r2SCAN meta-GGA gives an In atom (bonded to 5 O; 3.34 Å from the defect) at interstitial H (charge -1; as a hydroxyl; nearest metals Zn at 2.6 Å, In at 2.8 Å, Ga at 2.9 Å, Ga at 2.9 Å and In at 3.1 Å) in amorphous InGaZnO4 of low density (5.53 g/cm³) (remark: such values missed their lab check, which had only other elements; a learned potential made the glass; it may ionize in a larger cell; metals trap two of the electrons, and in HSE06 such forms are almost never as stable as charge +1) a quadrupole coupling C_Q of ¹¹⁵In of -344 MHz and a field-gradient asymmetry η of 0.73.